Calculated properties

SnGeTe2 (space group #8), ε_biax = -1% in the (100) plane by LDA => cell length a 7.485 Å, unit cell dimension b 4.233 Å, unit cell dimension c 7.409 Å, calculated density 6.688 g/cm^3, mean nearest-neighbour (NN) spacing 2.887 Å, longest Te–neighbour distance in the first coordination sphere 3.212 Å
Sr2NiGaF9 (space group #4) by PBE+U => formation enthalpy -3.4 eV/atom
GdScO3 (space group #156) by PBEsol => calculated density 6.679 g/cm^3, mean nearest-neighbour (NN) spacing 2.159 Å, cell length a 3.553 Å, unit cell dimension c 5.689 Å, average distance from the Gd site to its 7 nearest neighbors 2.350 Å; vs experimental value: GdScO3 (perovskite, Pnma): density 6.638 g/cm³ (from unit-cell volume)
V3Re2C (space group #213) by PBE => calculated band gap on the k-point mesh, which may exceed the true gap (0 if below 0.1 eV) 0.00 eV